Calculated properties

compound & symmetry & case & method & result \\
\hline
HfTeS4 & C2/m & - & rVV10 & frequency of the highest optical mode at Γ in the computed cell 309.5 1/cm \\
SnGe3SeS2Te & Pm & - & rVV10 & frequency of the highest optical mode at Γ in the computed cell 274.9 1/cm; mixing energy relative to SnGe$_{3}$Se$_{3}$Te and SnGe$_{3}$S$_{3}$Te in the Pm structure 4.855 meV atom⁻¹; direction-averaged hole mass m$_{h}$ (harmonic mean) 0.713 m_0 \\
ZrSn$_{3}$O$_{8}$ & Cm, #8 & - & PET-OMat-S+D3(BJ) (machine-learned potential) & frequency of the highest optical mode at Γ in the computed cell 851.0 1/cm; mixing energy relative to SnO$_{2}$ and ZrO$_{2}$ in the C2/m structure -0.889 meV atom⁻¹ \\
ZrVBr$_{6}$ & P-31m, #162 & at 1.5 GPa & rVV10 & frequency of the highest optical mode at Γ in the computed cell 266.6 1/cm; largest on-site spin moment 2.355 Bohr magnetons \\